Calculations on a single Ni adatom on a free-standing WS2 (2H) monolayer at 2% biaxial compression with HSE yield an equilibrium charge state at midgap of 0.00 e, a largest stable q (signed) of 1 e and a q_min (stable charge states) of 0.00 e.